Simulation summary

* GeMg<sub>2</sub>P<sub>4</sub>Sn (space group I-4): HSE06 net spin moment 0.00 Bohr magnetons per atom
* AlNiTi<sub>2</sub> (space group I4/mmm): r2SCAN G-modulus 67 GPa, Young's modulus 173 GPa
* La<sub>3</sub>NS<sub>3</sub> (space group Pnma): r2SCAN+D4 cell volume per atom 24.0 Å3/atom
* PdSc7B24O48 (space group P1): HSE06 computed bandgap 2.57 eV
* Rh<sub>2</sub>Sr<sub>2</sub>Zn (space group Immm): r2SCAN incompressibility 67 GPa
* (011)-oriented Ca<sub>16</sub>Ge<sub>15</sub>O<sub>48</sub>Ti surface (space group P-1): r2SCAN γ<sub>surf</sub> 1.35 J/m2
* Be<sub>16</sub>MgTe<sub>32</sub>Zn<sub>15</sub> (space group I-4m2): HSEsol enthalpy of formation -0.53 eV/atom
* MnB4 (space group Pnnm): r2SCAN minimum swap energy ΔE<sub>swap</sub> over pairs of unlike atoms 5.06 eV
* ScTi3N4 (space group Cmmm): r2SCAN orientationally averaged coefficient of linear thermal expansion α<sub>L</sub> at 300 K from fully quasiharmonic r²SCAN calculations 7.6 ppm/°C, percentage of the positive CTE contribution offset by negative-Grüneisen modes at 300 K (r2SCAN) 0.00 %
* Hf2ZrGaN (space group Cmcm): r2SCAN+rVV10 computed bandgap 0.00 eV
* Ga<sub>2</sub>Mn<sub>3</sub>O<sub>8</sub> (space group C2/m): r2SCAN+U incompressibility 174 GPa
* BaAl2Si2 (space group I4/mmm): r2SCAN spin polarization P of the electric current (P < 0 for minority spin) 0.00 %, lowest intraband plasma frequency over all polarization directions 2.76 eV, maximum plasma frequency over all directions 3.00 eV, resistivity–mean free path product 38.4 10⁻¹⁶ Ω m², minimum ρλ over the transport axes 37.1 10⁻¹⁶ Ω m², ρ<sub>0λ</sub> along the worst transport axis 41.4 10⁻¹⁶ Ω m²
* (103)-oriented ErIrNi surface (space group Imma), NSP calculation: r2SCAN work function φ 3.86 eV
* GaGe<sub>3</sub>HfSc (space group Amm2): PBEsol enthalpy of formation -0.60 eV/atom
* Cu<sub>2</sub>Y (space group Imma): r2SCAN √⟨v_F²⟩ 4.64 10⁵ m/s, plasma frequency ω<sub>p</sub> along a 5.23 eV, ħω_p,b 3.47 eV, plasma frequency ω<sub>p</sub> along c 3.86 eV
* rhombohedral Nd$_2$AgSe (space group R-3m): r2SCAN+rVV10 cell volume per atom 27.6 Å3/atom
* stannite-type Cu<sub>2</sub>SiTe<sub>4</sub>Zn, temperature: 300, doping: 20: r2SCAN n-type Fermi surface complexity factor N<sub>v</sub>*K* at 10²⁰ cm⁻³ and 300 K 2.1, n-type power factor anisotropy at 300 K (best-axis peak over worst-axis value at the same doping) 1.4, Fermi surface complexity factor at 300 K for a hole concentration of 10²⁰ cm⁻³ 1.8, p-type power factor anisotropy at 300 K (best-axis peak over worst-axis value at the same doping) 1.1
* (132)-oriented Cd<sub>4</sub>Te<sub>5</sub>Zn surface (space group I-4): r2SCAN+rVV10 γ<sub>surf</sub> 0.38 J/m2
* RhSnTe (space group Pbca): r2SCAN net spin moment 0.00 Bohr magnetons per atom
* Hf<sub>3</sub>O<sub>8</sub>Sn (space group P2): r2SCAN calculated density 8.90 g/cm3, formation energy with respect to competing phases 34 meV/atom, cohesive energy 7.04 eV/atom
* Be2Sn2As3P (space group C2): HSE06 computed bandgap 1.34 eV
* (10-10)-oriented Hf<sub>5</sub>NiSn<sub>3</sub> surface (space group P6<sub>3</sub>/mcm): r2SCAN adsorption energy of the undissociated H<sub>2</sub>O molecule with the r²SCAN meta-GGA -0.94 eV
* C<sub>31</sub>Hf<sub>16</sub>Mo<sub>16</sub>S (space group R3m), NSP calculation: r2SCAN calculated density 10.78 g/cm3, cohesive energy 7.25 eV/atom, density of states at the Fermi level 0.208 per eV per atom
* UBr3F (space group C2/m): r2SCAN+rVV10 interlayer slip barrier per unit area 5.79 meV/Å², interlayer slip barrier (harder-to-shear interface if there are two) 5.79 meV/Å²